When InGa2AlO6 (R3) is calculated with HSE06@PBE, the computed max. energy gap near EF is 4.343 eV and the computed occupied-unoccupied gap is 4.343 eV.

When substitutional Ge on the Si site (Ge_Si) in hexacelsian (barium aluminum silicate) (P-3) (1-in-6 replacement) is calculated with DFT-PBEsol, the computed max. energy gap near EF is 4.718 eV and the computed occupied-unoccupied gap is 4.718 eV.

When substitutional Ga on the Al site (Ga_Al) (site 1 of 4) in ordered AlSe0.75S0.25 (R3m) (1-in-16 replacement) is calculated with DFT-HSE06, the computed max. energy gap near EF is 1.846 eV and the computed occupied-unoccupied gap is 1.846 eV.

When GaAl7As4Sb4 (P1) is calculated with DFT-PBEsol (remark: doubtful: it relaxed to a cell whose proportions differ from the given one's by over 8%), the computed max. energy gap near EF is 0.450 eV and the computed occupied-unoccupied gap is 0.450 eV.

When a neutral Te vacancy (V_Te) in ordered ZnSe0.5Te0.5 (P3m1) (calculated in a cell of 36 atoms) is calculated with PBE0@PBE, the computed max. energy gap near EF is 2.543 eV and the computed occupied-unoccupied gap is 2.543 eV. Experimentally, undoped ZnSe0.5Te0.5 (alloy, F-43m) has a band gap of 2.12 eV.

We ran DFT-PBE on substitutional Sb on the Si site (Sb_Si) (next to 3 Ge and 1 Si) in ordered Si0.625Ge0.375 (P-43m) (5% Sb-doped) and found that its computed max. energy gap near EF is 0.510 eV and its computed occupied-unoccupied gap is 0.000 eV.

When a neutral N vacancy (V_N) (next to 3 Sc and 3 Y) in YScAlN3 (P3m1) (calculated in a cell of 24 atoms) is calculated with DFT (LDA), the computed max. energy gap near EF is 0.359 eV and the computed occupied-unoccupied gap is 0.000 eV.

We ran PBE0 on Ti3Si3N8 (P-6) and found that its computed max. energy gap near EF is 3.930 eV and its computed occupied-unoccupied gap is 3.930 eV.